crystal  symmetry  method  result
C16H18N2  P-1  r2SCAN+rVV10  2p-projected electron count per C site in the occupied bands 2.9; occupied C 2p band centre relative to the VBM -4.74 eV; 1s-projected electron count per H site in the occupied bands 0.7; occupied H 1s band centre relative to the VBM -5.22 eV; 2p-projected electron count per N site in the occupied bands 3.2; occupied N 2p band centre relative to the VBM -4.15 eV
UAu2Al  Pnma  DFT-r2SCAN  6d-projected electron count per U site in the occupied bands 2.7; DOS-weighted average of E − E_F over occupied U 6d states -2.94 eV; 5f-projected electron count per U site in the occupied bands 3.0; DOS-weighted average of E − E_F over occupied U 5f states -0.53 eV; 5d-projected electron count per Au site in the occupied bands 9.5; DOS-weighted average of E − E_F over occupied Au 5d states -5.25 eV
Ca2Au3AlGe4  P-4m2  DFT-r2SCAN  5d-projected electron count per Au site in the occupied bands 9.6; DOS-weighted average of E − E_F over occupied Au 5d states -5.51 eV; 3p-projected electron count per Al site in the occupied bands 2.2; DOS-weighted average of E − E_F over occupied Al 3p states -4.87 eV; 4s-projected electron count per Ge site in the occupied bands 1.6; DOS-weighted average of E − E_F over occupied Ge 4s states -8.80 eV
BaMoTeO5F2  P21/c, #14  DFT-r2SCAN  5p-projected electron count per Te site in the occupied bands 1.8; occupied Te 5p band centre relative to the VBM -4.08 eV; 2p-projected electron count per O site in the occupied bands 4.9; occupied O 2p band centre relative to the VBM -2.46 eV; 2p-projected electron count per F site in the occupied bands 5.7; occupied F 2p band centre relative to the VBM -2.78 eV